[r2SCAN+rVV10] Cs4H2IBr (space group P2/m, monoclinic): per-atom electron population of the occupied Cs(5p) states = 6.0, centre of gravity of the occupied Cs 5p states with respect to the top of the valence band = -8.08 eV, per-atom electron population of the occupied H(1s) states = 1.6, centre of gravity of the occupied H 1s states with respect to the top of the valence band = -0.16 eV, per-atom electron population of the occupied I(5p) states = 5.7, centre of gravity of the occupied I 5p states with respect to the top of the valence band = -1.61 eV
[DFT-r2SCAN] FeRh8Pt2 (space group C2/m, monoclinic) (remark: metallic, and in good metals electrons carry most of the heat): K/μ = 1.98, vl = 5.69 km/s, transverse acoustic velocity = 3.13 km/s, average sound velocity = 3.48 km/s, Debye characteristic temperature = 431 K, lower limit of lattice thermal conductivity = 1.1 W/m-K
[DFT-r2SCAN] YScMn2Si2 (space group P4mm, tetragonal): optical dielectric constant (real part, 633 nm) = 3.3, imaginary part of the dielectric function at 633 nm = 18
[DFT-r2SCAN] Rb4NaPu3O12 (space group Im-3m): me* (DOS) = 1.5 m0, conduction band effective density of states Nc at 300 K = 4.8e+19 cm⁻³, separation between the lowest conduction band and the next one of the same spin = 0.44 eV, energy separation to the opposite-spin conduction band minimum = 0.34 eV, hole eff. mass = 5.7 m0, hole density-of-states effective mass = 3.5 m0
[DFT-r2SCAN] BaAg2Sn2 (space group I4/mmm, tetragonal): E_form = -0.4 eV per atom
[DFT-r2SCAN] ThRh2 (space group P6_3/mmc, hexagonal): avg. Bader vol. (Th) = 19.1 Å³, avg. Bader vol. (Rh) = 18.8 Å³
[r2SCAN+rVV10] AgSn3Se4 (space group Cmmm): ρλ along the worst axis = 24.5 ×10⁻¹⁶ Ω m²
[DFT-r2SCAN] Sr3W5N12 (space group Ia-3d): electron effective mass = 0.60 m0
[r2SCAN shifted to the HSE06 gap] geikielite (MgTiO3) (space group R-3): index of refraction at 589 nm for light polarized perpendicular to the c-axis = 2.16, refractive index at 589 nm for light polarized along c = 1.98 [experiment: refractive index = 2.31 (geikielite, single crystal, in the basal plane, natural mineral), refractive index = 1.95 (geikielite, single crystal, along c, natural mineral)]
[DFT-r2SCAN] ScZr2Co2 (space group P4/mbm): E_form = -0.1 eV per atom
[DFT-r2SCAN] BaAgSi2 (space group Cmcm, orthorhombic): Vzz(Ba) = -1.65 ×10²¹ V/m², (Vxx − Vyy)/Vzz at the Ba site = 0.32, Ba quadrupolar coupling constant CQ (absolute value) = 9.41 MHz, highest Ba NQR frequency = 4.78 MHz, Vzz(Ag) = 2.85 ×10²¹ V/m², (Vxx − Vyy)/Vzz at the Ag site = 0.62
[DFT-r2SCAN] NbV2Ru (space group Fm-3m): avg. Bader vol. (Nb) = 15.6 Å³, avg. Bader vol. (V) = 10.7 Å³, avg. Bader vol. (Ru) = 20.1 Å³
[DFT-r2SCAN] RuRhGa2 (space group Fm-3m, cubic): wavelength of the reflectance dip = 400 nm, R at the reflectance dip = 36 %
[r2SCAN+rVV10] KGa3I8 (space group C2/m, monoclinic): centre of gravity of the occupied I 5p states with respect to the top of the valence band = -1.84 eV
[DFT-r2SCAN] Co14NiIr (space group P4/mmm, tetragonal): per-atom electron population of the occupied Co(3d) states = 7.7, centroid of the occupied Co 3d PDOS (EF = 0) = -2.95 eV, per-atom electron population of the occupied Ni(3d) states = 8.8, centroid of the occupied Ni 3d PDOS (EF = 0) = -2.25 eV, per-atom electron population of the occupied Ir(5d) states = 8.1, centroid of the occupied Ir 5d PDOS (EF = 0) = -3.69 eV
[r2SCAN+rVV10] PuSBr (space group Pmmn, orthorhombic): per-atom electron population of the occupied Pu(6d) states = 1.9, per-atom electron population of the occupied Pu(5f) states = 5.3, centre of gravity of the occupied Pu 5f states with respect to the top of the valence band = -0.70 eV, per-atom electron population of the occupied S(3p) states = 4.5, centre of gravity of the occupied S 3p states with respect to the top of the valence band = -2.87 eV, per-atom electron population of the occupied Br(4p) states = 5.2
[r2SCAN+rVV10] AgBi4S7 (space group Cm, monoclinic): Vzz(Ag) = -4.71 ×10²¹ V/m², (Vxx − Vyy)/Vzz at the Ag site = 0.22
[r2SCAN+rVV10] C15H23NO5 (space group P1, triclinic): avg. Bader vol. (C) = 8.3 Å³, avg. Bader vol. (H) = 6.3 Å³, avg. Bader vol. (O) = 14.9 Å³, avg. Bader vol. (N) = 13.1 Å³
[r2SCAN+rVV10] BiAs3 (space group R-3m, rhombohedral): CIELAB lightness L* = 76, CIELAB a* = 0.00, CIE b* = -1, chroma (C*ab) = 1
[r2SCAN+rVV10] Na2AgScI6 (space group R3, rhombohedral): ΔE_hull = 39 meV per atom, cohesive energy of the solid = 3.01 eV per atom, ρ = 4.43 g/cm3, ΔHf (incl. SOC) = -1.162 eV per atom
[r2SCAN+U] SrCr10O15 (space group Cmce, orthorhombic): elastic stiffness C11 = 281 GPa, elastic stiffness C12 = 117 GPa, elastic stiffness C13 = 117 GPa, elastic stiffness C22 = 270 GPa, elastic stiffness C23 = 127 GPa, elastic stiffness C33 = 289 GPa
[DFT-r2SCAN] Sc4PS2 (space group Cmcm, orthorhombic): density of states at the Fermi level = 0.62 per eV per atom
[r2SCAN+rVV10 shifted to the HSE06 gap] Sb2Te2O7 (space group C2/m, monoclinic): refractive index at 16° from [001] at a wavelength of 589 nm = 2.15, index of refraction for b-polarized light (589 nm) = 2.21, index of refraction at 27° to the a-axis for a wavelength of 589 nm = 2.45
[DFT-r2SCAN] ZrMn2Ga5 (space group I4/mmm): CIELAB lightness L* = 80, CIELAB a* = 0.00, CIE b* = 2, chroma (C*ab) = 2